Calculated properties

compound	space group	case	theory	remark	result
LaF3(0001)	-	ligand transfer F* + Ga(CH3)3 → CH3* + GaF(CH3)2, which hands CH3 to a top La atom (originally bonded to 9 F), A = 1.33 nm² per surface cell	HSE06-D3(BJ)//r²SCAN+rVV10	r2SCAN+rVV10 missed its lab check on barriers; a higher saddle may lie on the way; a lower path may exist; the ligand ends on another atom	max_(i<j) (Ej − Ei) along the reaction path, including desorption 2.70 eV
near-interfacial O_i defect in an a-HfO2/a-InGa3Zn2O8 stack	-	site in a-HfO2 at 0.7 Å from interface no. 1, bound to 1 O in the +2 state and to 2 Hf plus 2 Zn in the -2 state	HSE06	one site in one model; includes a wider rearrangement of the stack; not converged with the cell's size; its depth differs with its charge; this method missed its lab check; includes rebonding	energy of the vertical +1 → 0 charge transition level measured from the valence band edge of amorphous InGa3Zn2O8 3.52 eV; E_relax after vertical transition (+1 → 0) 2.12 eV; configuration-coordinate difference ΔQ between the +1 and 0 charge states 33.1 amu^½ Å
a-In–Ga–Zn–O with cation ratio In:Ga:Zn = 2:1:3	-	Ga atom (bonded to 4 O at 1.82 to 1.89 Å), defect-free quenched configuration #5	r2SCAN	such values missed their lab check; a learned potential made the glass; the sign means little, as η is near 1	⁷¹Ga quadrupolar coupling constant C_Q -14.6 MHz; quadrupole asymmetry parameter η 0.99
Ti5Si3	P63/mcm	C migration by the interstitial mechanism	r2SCAN	not checked against measurements; a lower path may have been missed	Em along [001] (no ZPE) 3.50 eV; Em along [001] (with ZPE) 3.48 eV
Zr (zirconium)	P63/mmc, No. 194	vacancy-mediated migration of magnesium, occupying the Zr lattice site, associated with a missing Zr atom	r2SCAN	this method missed its lab check on differences between solutes	Ea for diffusion, equilibrium cv 3.08 eV; Q at fixed vacancy concentration 0.79 eV
atomic N adsorbed on H-covered Co(0001) (1 ML H in fcc sites)	-	adsorbate loading of 1.19 per nm²	rev-vdW-DF2	not checked against measurements; at best metastable, as a reacted form is lower in r2SCAN+rVV10	electronic adsorption energy ΔE_ads, exothermic negative -4.18 eV; binding energy relative to ½ N2 (negative = more stable than ½ N2) 0.98 eV
CuAl2 (copper dialuminide)	I4/mcm, No. 140	randomly distributed substitutional Sn on Al sites, Al-site fraction 18%, overall site fraction 11.9/100, no phonons, direction-averaged	LDA + Kubo-Greenwood on PBEsol geometries	-	residual resistivity ρ0 5.7 μΩ·cm; ratio of residual resistivity ρ0 to defect content 0.48 μΩ cm per % of sites
a bilayer of HfSSe (S-Hf-Se from the bottom) on GaSe in AbbA CbA stacking	-	sites lettered from the bottom, anions in capitals, strained to a common lattice	r²SCAN+rVV10	not checked against measurements	sliding energy relative to the AbbA BaC registry -9.16 meV per unit cell; vdW gap d_vdW (atomic plane to atomic plane) 3.155 Å; dipole potential step (upper vacuum relative to lower vacuum) -71.3 mV; in-plane rigid-layer mode frequency 13.9 cm⁻¹; rigid-layer breathing mode frequency 26.3 cm⁻¹; transferred electron density Δn (bottom layer → top layer) 0.08 ×10¹² cm⁻²
anatase titanium dioxide	I41/amd, No. 141	manganese atom occupying a titanium lattice site, charge -1, spin 2, about D2d symmetry, nucleus: O with 1 Mn at 1.90 Å and 2 Ti at 1.95 Å, 1.9 Å from the atom with the most spin, mean of 2 alike	DD-PBE0 on HSE06 geometries	-	¹⁷O isotropic hyperfine coupling constant -0.52 MHz; uniaxial hyperfine constant b of the oxygen-17 nucleus (A∥ = a + 2b) 2.10 MHz; ¹⁷O quadrupole coupling constant 2.62 MHz; N↑ − N↓ in the atom's Voronoi cell 0.002 electrons
cobalt substituting for aluminum at the Σ9 (221)[1-10] symmetric tilt grain boundary in CsCl-type RuAl	-	1 solute atom per 0.80 nm²	r2SCAN	not checked against measurements	min E_seg vs. substitutional solute in bulk RuAl (E_seg < 0: segregation favored) -0.19 eV
SiC (silicon carbide)	P63mc, No. 186	Si-site Be at the Si-core 30° partial (Shockley type, basal plane), 4H polytype, Burgers vector 1/3⟨1-100⟩, line along ⟨11-20⟩, glide plane (0001), core structure: glide set, with its core atoms paired along the line, one defect per 12.3 Å of line	r2SCAN	this method missed its lab check in Si	segregation energy from the bulk (charge state -2) to the dislocation core (charge state 0), Fermi level at mid-gap, sign chosen so that positive means attraction 1.91 eV; binding energy to the dislocation in charge state 0 (positive = attractive) 3.57 eV; binding energy to the dislocation in charge state -1 (positive = attractive) 1.76 eV; binding energy to the dislocation in charge state -2 (positive = attractive) 0.32 eV
CuAu-ordered Ga0.5Al0.5As	P-4m2, No. 115	niobium atom occupying a gallium lattice site, alloy with ordered site occupancies	DD-RSH-CAM	-	0–0 transition energy for electron capture starting from charge state +1 1.51 eV; Franck–Condon shift for electron capture at charge +1 0.14 eV; average phonon energy for electron capture in charge state +1 34 meV; lower bound on the HR factor for electron capture at charge +1 4.1; classical NMP barrier (e⁻ capture, initial charge state +1) 3.36 eV; Eem (radiative e⁻ capture, initial charge +1) 1.37 eV
the gas-phase reaction Hf(MeCp)2(CH3)2 + cyclo[OSiH2OSiH2] → Hf(OSiH2OSiH2(cyclo[C(CH3)CHCHCHCH]))(MeCp)(CH3)2	-	second reactant: a molecular model of a siloxane ring of two Si; surface modeled: silica	ωB97X-D3(BJ)	-	Hirshfeld charge of the hafnium atom in the product 0.68 e; net atomic charge on the product's reaction-site Si from Hirshfeld population analysis 0.40 e
clean (110) surface of InP	-	Si atom (in Cl3Si; bonded to 3 Cl, and to In of the surface) of the adsorbed product of the step Si2Cl6 → SiCl3* + SiCl3* (SiCl3 = trichlorosilyl), coverage = 0.68/nm2	r²SCAN+rVV10	the product may have lower forms	minimum Si–Cl bond length 2.05 Å; largest bonded Si–Cl distance 2.14 Å; r(Si_ads–In_surf) 2.62 Å; height above the topmost non-hydrogen atom of the adsorbate-free surface 2.0 Å
electron-impact ion-pair formation from the gas-phase W(CO)5–pyridine adduct, giving W(CO)5⁻ and the pyridine radical cation with the electron scattered	-	py: pyridine	PBE0-D3(BJ)//ωB97X-D3(BJ)	not checked against measurements	thermochemical threshold at 0 K 8.34 eV
fluorine substituting for oxygen in amorphous indium gallium oxide with In:Ga = 1:2	-	mean over sites, Fermi level at the conduction band minimum, against ½F2 and ½O2	HISS	a learned potential made the glass; not checked against measurements; some sites trap no further electrons	E^f (q = +1) -0.10 eV
amorphous ternary oxide containing gallium and zinc in a mole ratio of 5 to 1	-	O atom (bonded to 3 Ga; 1.84 Å from the defect) at an O vacancy with two H 2.7 and 4.2 Å away (charge +2; as one H on metal and a hydroxyl; the missing O was bonded to 3 Ga; the metals nearest to the vacant site are Ga at 2.0 Å, Ga at 2.1 Å, Ga at 2.4 Å, Ga at 2.8 Å and Ga at 3.4 Å)	HSE06 on r²SCAN geometries	such values missed their lab check; a learned potential made the glass	C_Q(¹⁷O) 4.92 MHz
bare (110)-oriented tantalum surface	-	ordered monolayer of the sulfonic acid C8H18O3S (R-SO3H → RSO3* + ½ H2, R = octyl), molecular coverage 5.21 nm⁻², 2 per periodic cell	r²SCAN+rVV10 on rev-vdW-DF2 geometries	this kind of calculation missed its lab check; such changes were mostly too negative	work function shift ΔΦ on coating -2.90 eV
reaction 3 Ni(CH2CHCH2)2(g) + AlCl3(g) + 9/2 H2(g) → Ni3Al(s) + 6 CH3CHCH2(g) + 3 HCl(g)	-	-	CCSD(T) with measured sublimation enthalpies and rev-vdW-DF2's formation energy of the solid	-	298 K reaction enthalpy -2.80 eV
perovskite SrHfO3 with 1 Bi and 1 K for Sr per 8 formula units	-	minimum-energy configuration among those sampled, fully optimized, Pm symmetry, a ≤ b ≤ c in pseudocubic notation, monodomain, clamped-cell response at 0 K	PBEsol	the same calculation in r2SCAN+rVV10 missed its lab check; the cell is polar, so this may be a frozen ferroelectric's response	average static dielectric constant 42.8; static dielectric constant ε0 in the a direction 48.7; static εr along b 44.3; static dielectric constant along c 35.3
elementary step O2* → 2O* on Rh(211) in the presence of 2.8 CH2CHCH2* per nm²	-	lateral cell area: 1.07 nm²	harmonic transition-state theory on RPBE//rev-vdW-DF2	-	log10 of the rate constant of the forward reaction in s⁻¹ at 200 °C 10.6; log10 of the rate constant of the forward reaction in s⁻¹ at 300 °C 11.1; log10 of the rate constant of the forward reaction in s⁻¹ at 400 °C 11.4
stibnite (antimony trisulfide)	-	chromium atom occupying an antimony lattice site, 4c Wyckoff site, 5 S neighbors, mean distance 2.70 Å	DD-RSH-CAM	less sure for a partly filled d or f shell; this method missed its lab check	ε(0/-1) − Ev 0.80 eV; Ec − ε(0/-1) 1.02 eV
cubic gallium arsenide	-	diffusion of the Zn(Ga)-Vac(Ga) complex, path: the lowest for long-range travel, charge -4	r2SCAN	the pair may not be bound; a rival form or path lies close; this method missed its lab check	ΔVm (> 0 if the migration barrier rises under compression) 0.4 Å³; biaxial strain sensitivity of the activation energy for migration, (001) plane, tension positive, signed minimum over orientations -55 meV/%; strain derivative of the migration barrier for biaxial strain in the (001) plane (tensile positive), maximum over orientations 83 meV/%; lowest (signed) strain coefficient of the migration energy among orientations, under uniaxial tension along [110] -32 meV/%; upper limit over orientations of the slope of hopping barrier versus tensile strain, uniaxial loading along [110] 61 meV/%
near-interfacial B_i defect in an a-Al2O3/a-InGaZn4O7 stack	-	site in a-InGaZn4O7 at 1.2 Å from interface no. 1, coordinated by 3 O in the +3 state and by 3 O in the +1 state	HSE06	one site in one model; includes a wider rearrangement of the stack; not converged with the cell's size; its depth differs with its charge; this method missed its lab check	spacing of the (q/q−1) and (q+1/q) charge transition levels, U_eff = ε(q/q−1) − ε(q+1/q), at q = +2 -3.34 eV